Ag2CoAl (space group P3m1), at 2.5 GPa by BLYP => V/N 16 A^3/atom
InY<sub>3</sub>Al<sub>2</sub>N<sub>6</sub> (space group Cm, no. 8) by PET-MAD-S 1.6 (machine-learned potential) => bulk elastic modulus 121 GPa
NaBiTeSe (space group P3m1, no. 156), ordered, space group P3m1, 67% unlike pairs by PBE+D3 => configurational energy relative to the ordered P3m1 structure containing 33% unlike pairs -11.55 meV/atom
Re2Al (space group I4/mmm) by PBEsol => ρλ perpendicular to the c-axis 11.08 10⁻¹⁶ Ω m², bulk resistivity × MFP, c direction 13.62 10⁻¹⁶ Ω m²
TaNbN2 (space group Pmma), +0.5% uniaxial strain along [010] by PET-OMat-S (machine-learned potential) => ΔE vs. the undeformed cell 0.335 meV/atom, uniaxial stress (tension positive) 2.040 GPa
SnSeTe, atomically thin sheet by PBE => density of states N(E) averaged over approximately E<sub>F</sub> ± 0.2 eV 0.389 states/eV per atom
HfSSe (space group R3m) by r2SCAN => theoretical direct band gap 1.282 eV
LiInW<sub>2</sub>O<sub>8</sub> (space group C2/c, no. 15), sheared by +4.5% between the [100] and [010] axes by PET-OMat-S (machine-learned potential) => ΔE vs. the undeformed cell 3.043 meV/atom, σ<sub>shear</sub> 1.796 GPa
ZnSiN<sub>2</sub> (space group P3m1, no. 156), +1% strain along [0001], no Poisson relaxation by HSE06@PBE => theoretical direct band gap 2.167 eV
CaZrFe<sub>4</sub> (space group F-43m, no. 216) by MACE-MPA-0 (machine-learned potential) => formation enthalpy 0.0 eV atom⁻¹
NiAg2Al3 (space group P4/mmm), -0.75% biaxial strain in the (001) plane by WC => density of states N(E) averaged over approximately E<sub>F</sub> ± 0.2 eV 0.305 states/eV per atom
Y<sub>3</sub>BiO<sub>4</sub>Se<sub>2</sub> (space group Amm2, no. 38), biaxially strained by +1% in the (010) plane by PBE (remark: doubtful: the k-points may have missed a band edge, or a crossing of bands) => orientationally averaged effective hole mass (harmonic average) 0.717 m_e